Simulation summary

Compound & Space group & Functional & Remark & Result \\
\hline
VO2 & P-1 & r2SCAN+U & - & calculated minimum direct energy gap 1.22 eV \\
AmVSiO5 & P-1 & r2SCAN+U & - & NN Si–O separation 1.63 Å; NN V–O separation 1.87 Å; NN Am–O separation 2.24 Å \\
tetragonal Al2InNi9 & P4/mmm, No. 123 & r2SCAN & - & electronic density of states at the Fermi level N(EF) 0.57 per eV per atom \\
trigonal CoF6NaRh & P312, No. 149 & r2SCAN+U & - & μ_0M_s 0.30 T \\
tetragonal CuLaSi3 & I4mm, No. 107 & r2SCAN & - & R(450 nm) 60 %; R(550 nm) 62 %; R(633 nm) 62 %; R(650 nm) 62 % \\
colusite-type Cu13S16Sb3Ti & - & r2SCAN & - & enthalpy of formation -0.43 eV per atom \\
trigonal Cl6CsNiY & P312, No. 149 & r2SCAN+U+rVV10 & - & me* 33.00 mₑ \\
triclinic F6FeZr & P-1, No. 2 & r2SCAN+U & - & net spin moment 0.00 Bohr magnetons per atom \\
orthorhombic CaSiZn3 & Imma, No. 74 & r2SCAN & - & average volume of calcium atoms by Bader partitioning 14.0 Å³; average volume of zinc atoms by Bader partitioning 18.0 Å³; average volume of silicon atoms by Bader partitioning 22.8 Å³ \\
orthorhombic B4Ru5Sr2 & Fmmm, No. 69 & r2SCAN & - & Vzz at the Sr nucleus -8.58 ×10²¹ V/m²; EFG asymmetry parameter η at the Sr site 0.83; Sr quadrupolar coupling magnitude 63.3 MHz; highest ν_NQR(Sr) 9.94 MHz; Vzz at the B nucleus 0.88 ×10²¹ V/m²; EFG asymmetry parameter η at the B site 0.33 \\
cupromolybdite (Cu3Mo2O9) & - & r2SCAN & - & elastic stiffness C44 31.8 GPa; elastic stiffness C55 18.5 GPa; elastic stiffness C66 30.6 GPa \\
tetragonal Al4AsNi15 & P4/mmm, No. 123 & r2SCAN & - & incompressibility 203 GPa \\
orthorhombic Cu5Mg6Pt & Cmmm, No. 65 & r2SCAN & - & enthalpy of formation -0.21 eV per atom \\
Pb3HgO3 & R-3 & r2SCAN+rVV10 & - & calculated direct band gap with SOC 2.00 eV \\
PtSn2Bi2Se2 & C2/m & r2SCAN+rVV10 & - & lightness in the CIE L*a*b* color space 79; redness (a*) 0.00; CIE 1976 b* coordinate -3; CIELAB chroma C* 3 \\
rhombohedral Cs3Np3Se8Zr & R-3m, No. 166 & r2SCAN+rVV10 & - & net spin moment 0.80 Bohr magnetons per atom \\
monoclinic C12H6O3 & C2/c, No. 15 & HSE06 & - & calculated minimum direct energy gap 3.93 eV; calculated fundamental gap including spin–orbit effects 3.93 eV \\
orthorhombic AuBaLaSe2Te & Cmcm, No. 63 & r2SCAN+rVV10 & - & average volume of barium atoms by Bader partitioning 28.1 Å³; average volume of lanthanum atoms by Bader partitioning 21.9 Å³; average volume of gold atoms by Bader partitioning 25.1 Å³; average volume of tellurium atoms by Bader partitioning 38.1 Å³; average volume of selenium atoms by Bader partitioning 35.9 Å³ \\
tetragonal Ca10FSi6 & I-42m, No. 121 & r2SCAN & - & (ρλ)_max (worst transport axis) 89.5 ×10⁻¹⁶ Ω m²; current spin polarization -84 % \\
hexagonal La3Y & P-6m2, No. 187 & r2SCAN & - & net spin moment 0.00 Bohr magnetons per atom \\
Ti8MnCu3 & P4/mmm & r2SCAN & - & net spin moment 0.25 Bohr magnetons per atom \\
SrCo2(PO4)2 & P-1 & HSE06 & - & calculated band gap Eg 4.81 eV \\
tetragonal Cu2MgPd5 & I4/mmm, No. 139 & r2SCAN & metallic, and in good metals electrons carry most of the heat & K/G 3.42; longitudinal sound velocity 4.70 km s⁻¹; shear-wave speed cs 2.16 km s⁻¹; vm 2.43 km s⁻¹; Debye characteristic temperature 299 K; glass limit of κ_lat 0.86 W/(m K) \\
tetragonal Ag2Cu2La & I4/mmm, No. 139 & r2SCAN & - & electronic density of states at the Fermi level N(EF) 0.44 per eV per atom \\